Computed values

transition-state theory on optB88-vdW//r²SCAN+rVV10 gives the reaction HfCl4 → HfCl3* + Cl* at a full inhibitor layer of aniline (bound by aniline → C6H6N* + H*; 1.4 per nm²) on dried non-crystalline SiO2 featuring exposed, strained Si sites and free OH groups at an areal density of 1.4 nm⁻² (supercell area 1.45 nm², p_gas = 10 Pa) (remark: not checked against measurements; an unconfirmed saddle; one patch of a glass that a learned potential made; the product can fall back, so it assumes a further step that takes 1 s; the slab has a lower form; with estimated vibrations) a log10 of the net rate per site in s⁻¹, ignoring competing reactions (150 °C) of -6.2, a log10 of the net rate per site in s⁻¹, ignoring competing reactions (250 °C) of -7.1 and a log10 of the net rate per site in s⁻¹, ignoring competing reactions (350 °C) of -8.0.